First-principles data

Calculations on a (112)-oriented surface of FeIr3 intermetallic in No. 139 (outermost layer FeIr3, subsurface FeIr3) with r²SCAN yield a moment within spheres of topmost atoms (Fe) of 3.37 μB.